Simulation summary

| formula | method | remark | result |
|---|---|---|---|
| RuGa₂(001) [Fddd]/GeTe(111) [Fm-3m] stack | r²SCAN+rVV10 | - | work of separation 1.40 J/m²; shortest distance across 2.33 Å; interface dipole 0.11 eV |
| ZrSi₂(021) [Cmcm]/Mg₂Sn(111) [Fm-3m] stack | r²SCAN+rVV10 | this method failed a lab check: work of separation | work of separation 1.09 J/m² |
| CuPd(110)/ζ-Fe2N-type V₂C(111) interface | r²SCAN+rVV10 | - | work of separation 3.53 J/m²; work of adhesion (at most twice the metal's surface energy) 3.53 J/m²; contact angle 36 degrees; spacing 1.46 Å |
| CuInS₂(101) [I-42d]/InGaAs₂(100) [P-4m2] [zincblende (110)] stack | r²SCAN+rVV10 | - | work of separation 0.91 J/m²; shortest distance across 2.53 Å; interface dipole 0.62 eV |
| Rh₂P(111) [Fm-3m]/CaIn₂P₂(0001) [P6₃/mmc] stack | r²SCAN+rVV10 | this method failed a lab check: work of separation | work of separation 2.89 J/m² |
| TaO₂(100) [P4₂/mnm]/BN(110) [F-43m] stack | r²SCAN+rVV10 | this method failed a lab check: work of separation | work of separation 1.60 J/m² |
| Fd-3m Si(100) on C2/m As2Te3(001) | r²SCAN+rVV10 | - | work of separation 1.46 J/m²; shortest distance across 2.37 Å; interface dipole 0.20 eV |
| CuAu(101)/Ta-terminated TaN(0001) (tungsten carbide type) interface | r²SCAN+rVV10 | - | work of separation 4.43 J/m²; work of adhesion (at most twice the metal's surface energy) 2.81 J/m²; contact angle 0 degrees; spacing 2.23 Å |
| Li₃NbO₄(110) [I-43m]/InGaP₂(100) [P-4m2] [zincblende (110)] stack | r²SCAN+rVV10 | - | work of separation 0.62 J/m²; shortest distance across 2.22 Å; interface dipole -0.88 eV |
| Fm-3m Cu(111) on P63mc Ru7B3(0001) | r²SCAN+rVV10 | - | work of separation 3.86 J/m²; shortest distance across 2.46 Å; contact potential 0.30 eV |
| Ti₂InN(0001) [P6₃/mmc]/ZrO₂(111) [Fm-3m] stack | r²SCAN+rVV10 | this method failed a lab check: work of separation | work of separation 2.17 J/m² |
| NbSi₂(0001) [P6₂22]/Cs₂TeCl₆(111) [Fm-3m] stack | r²SCAN+rVV10 | this method failed a lab check: work of separation | work of separation 0.83 J/m² |
| P-3m1 SiTe2(01-11) on I4/mmm Hf3Te2(001) | r²SCAN+rVV10 | - | work of separation 0.36 J/m²; shortest distance across 3.83 Å; contact potential 0.72 eV |
| Pnma Ca2GeO4(100) on R-3m RbPrSe2(10-11) | r²SCAN+rVV10 | - | work of separation 0.70 J/m²; shortest distance across 2.51 Å; interface dipole -1.27 eV |
| KHoS₂(10-14) [R-3m]/SrTiO₃(110) [Pm-3m] stack | r²SCAN+rVV10 | - | work of separation 0.78 J/m²; shortest distance across 2.22 Å; interface dipole 0.01 eV |
| Ti(10-10) [P6₃/mmc]/SnS₂(0001) [P-3m1] stack | r²SCAN+rVV10 | this method failed a lab check: work of separation | work of separation 4.36 J/m² |